Computed values

formula & system & theory & remark & isotropic hf interaction constant a of ⁶⁹Ga [MHz] & dipolar hyperfine coupling T(⁶⁹Ga) (A∥ = A_iso + 2T) [MHz] \\
\hline
wurtzite gallium nitride & pair made of Fe at the Ga position and Li at the Ga position (FeGa–LiGa), charge 0, spin 5/2, about C1 symmetry, nucleus: Ga with 4 N at 1.93 to 1.95 Å, 4.51 Å from the atom with the most spin & HSE06 & the ground state is unsure; may be spin-contaminated; the isotropic part lacks core polarization & -21.0 & 0.27 \\
monoclinic gallium oxide & pair made of Li at the Ga position and Zr at the Ga position (LiGa–ZrGa), charge 0, spin 1/2, on the Ga site with 4 O at a mean 1.84 Å and the Ga site with 6 O at a mean 2.00 Å, about C1 symmetry, nucleus: Ga with 4 O at 1.81 to 1.89 Å, 1.89 Å from the atom with the most spin & DD-PBE0 on HSE06 geometries & the isotropic part lacks core polarization & -81.1 & 1.40 \\